Simulation summary

* Ni2AuSn2Sb2 (R-3m), (10-11) surface, 7.3 Å film: GGA-PBEsol density of states N(E) averaged over approximately EF ± 0.2 eV 0.493 states/eV per atom
* Ag3Br2Cl2 (P-1), (110) surface, 9.2 Å film: r2SCAN meta-GGA density of states N(E) averaged over approximately EF ± 0.2 eV 0.363 states/eV per atom
* (100) AlAg8 surface (I4/mmm), film 4.3 angstroms in thickness: HSE06 hybrid DFT (remark: doubtful) density of states N(E) averaged over approximately EF ± 0.2 eV 0.188 states/eV per atom
* BaPd2InAl (P4/nmm), (100) surface, 6.8 Å film: HSE06 hybrid DFT density of states N(E) averaged over approximately EF ± 0.2 eV 0.454 states/eV per atom
* (11-20) Al3CuPd2 surface (P-3m1), film 8.5 angstroms in thickness: DFT-LDA density of states N(E) averaged over approximately EF ± 0.2 eV 0.366 states/eV per atom
* (010) Cu2CoSc3 surface (Cmmm), film 13.4 angstroms in thickness: GGA-PBEsol density of states N(E) averaged over approximately EF ± 0.2 eV 0.717 states/eV per atom, degree of spin polarisation around EF 1.15 %
* (101) Zn4PtHf5 surface (P4/mmm), film 12.9 angstroms in thickness: r2SCAN meta-GGA density of states N(E) averaged over approximately EF ± 0.2 eV 0.658 states/eV per atom
* Hf3Au2CuAl3 (P-62m), (10-10) surface, 5.8 Å film: r2SCAN meta-GGA density of states N(E) averaged over approximately EF ± 0.2 eV 0.806 states/eV per atom
* (100) Al5ZrSc2 surface (I4/mmm), film 6.1 angstroms in thickness: GGA-PBEsol density of states N(E) averaged over approximately EF ± 0.2 eV 0.761 states/eV per atom
* Pd2Ni6N (Fm-3m): GGA-PBEsol density of states N(E) averaged over approximately EF ± 0.2 eV 1.337 states/eV per atom, shear modulus (VRH average) 65.36 GPa, Young's modulus (Voigt–Reuss–Hill average) 178.7 GPa, C11 278.0 GPa, C12 197.4 GPa, C44 90.42 GPa
* Nb2MoGa2 (P4/mbm), (101) surface, 10.9 Å film: optB88-vdW density of states N(E) averaged over approximately EF ± 0.2 eV 0.609 states/eV per atom
* Ba3Ca (P-6m2), (11-20) surface, 4.2 Å film: WC (remark: doubtful: a label or description may not fit the structure that was computed) density of states N(E) averaged over approximately EF ± 0.2 eV 2.041 states/eV per atom